Calculated properties

wurtzite aluminum antimonide by r²SCAN+rVV10 -> volumetric mass density 4.23 g/cm3, energy relative to the most stable decomposition products 7 meV/atom, cohesive energy 3.50 eV per atom; vs measured: AlSb (cubic, F-43m): density = 4.26 g/cm³ (298 K); AlSb (zincblende, F-43m): cohesive energy = 694 kJ/mol, or 3.6 eV per atom (298 K, atomization enthalpy from thermochemical data)
orthorhombic Mg₃MoN₄ (Pmn2₁) by DFT (r2SCAN) -> volumetric mass density 3.65 g/cm3, energy relative to the most stable decomposition products -82 meV/atom, cohesive energy 4.74 eV per atom
hexagonal CaAl₉TiO₁₅(BO₃) (P6₃/m) by DFT (r2SCAN) -> volumetric mass density 3.85 g/cm3, energy relative to the most stable decomposition products 10 meV/atom, cohesive energy 6.48 eV per atom
tetragonal YTa₂Ga₄ (I4/mmm) by DFT (r2SCAN) -> volumetric mass density 9.74 g/cm3, energy relative to the most stable decomposition products 50 meV/atom, cohesive energy 4.95 eV per atom, D(EF) 0.35 per eV per atom
BiSc3Te2 (R-3m) by r²SCAN+rVV10 -> volumetric mass density 6.39 g/cm3, energy relative to the most stable decomposition products 4 meV/atom, cohesive energy 4.55 eV per atom, D(EF) 0.45 per eV per atom
cubic Tb₄FeGa₁₂ (Im3̄m) by DFT (r2SCAN) -> volumetric mass density 8.12 g/cm3, energy relative to the most stable decomposition products 9 meV/atom, D(EF) 0.25 per eV per atom
tetragonal CaLaSi₄ (I4̄m2) by DFT (r2SCAN) -> volumetric mass density 3.77 g/cm3, energy relative to the most stable decomposition products -1 meV/atom, cohesive energy 4.68 eV per atom, D(EF) 0.31 per eV per atom
AgIn2AsTe2 (Cc) by r²SCAN+rVV10 -> volumetric mass density 5.84 g/cm3, energy relative to the most stable decomposition products 28 meV/atom, cohesive energy 3.06 eV per atom
La3V2N6 (I4/mmm) by DFT (r2SCAN) -> volumetric mass density 6.58 g/cm3, energy relative to the most stable decomposition products -141 meV/atom, cohesive energy 6.06 eV per atom, D(EF) 0.25 per eV per atom
tetragonal Rb₃MgH₅ (I4/mcm) by DFT (r2SCAN) -> volumetric mass density 2.48 g/cm3, energy relative to the most stable decomposition products 15 meV/atom, cohesive energy 2.03 eV per atom
hexagonal LaPt₅ (P6/mmm) by DFT (r2SCAN) -> volumetric mass density 16.51 g/cm3, energy relative to the most stable decomposition products -109 meV/atom, cohesive energy 6.22 eV per atom, D(EF) 0.66 per eV per atom
monoclinic Ti₅N₂ (C2/c) by DFT (r2SCAN) -> volumetric mass density 4.83 g/cm3, energy relative to the most stable decomposition products 30 meV/atom, cohesive energy 5.93 eV per atom, D(EF) 0.52 per eV per atom
tetragonal CaCd₂BeO₄ (I4̄2m) by DFT (r2SCAN) -> volumetric mass density 5.27 g/cm3, energy relative to the most stable decomposition products 175 meV/atom, cohesive energy 4.42 eV per atom
orthorhombic CoAl₆ (Cmcm) by DFT (r2SCAN) -> volumetric mass density 3.57 g/cm3, energy relative to the most stable decomposition products 59 meV/atom, cohesive energy 3.92 eV per atom, D(EF) 0.42 per eV per atom
triclinic Fe₁₄O₁₅ (P1̄) by r²SCAN+U -> volumetric mass density 5.65 g/cm3, energy relative to the most stable decomposition products 29 meV/atom
tetragonal Sc₂Mo (P4/nmm) by DFT (r2SCAN) -> volumetric mass density 4.82 g/cm3, energy relative to the most stable decomposition products 45 meV/atom, cohesive energy 4.52 eV per atom, D(EF) 0.76 per eV per atom